Simulation summary

## PrMg2Ni7Al2(0001) surface in R-3m, non-spin-polarized
r²SCAN results
surface energy per unit area: 1.61 J/m²

## Sr8RhZr7O24(02-3) surface in P-1
r²SCAN results
surface energy per unit area: 1.37 J/m²

## C2H4O2SeS in Pc, (11-2) surface
r2SCAN+rVV10 results
remark: may be polar
surface energy per unit area: 0.33 J/m²

## Zr5Sn4(10-11) surface in P6_3/mcm
r²SCAN results
surface energy per unit area: 1.51 J/m²

## SrRuO4(001) surface in I4_1/a
r²SCAN results
surface energy per unit area: 0.44 J/m²

## chalcopyrite CdGeAs2(110) surface in I-42d
r2SCAN+rVV10 results
surface energy per unit area: 0.70 J/m²

## TlHo3Te2(103) surface in Immm
r2SCAN+rVV10 results
surface energy per unit area: 0.79 J/m²

## W6Mo in R-3, (14-50) surface
r²SCAN results
surface energy per unit area: 3.48 J/m²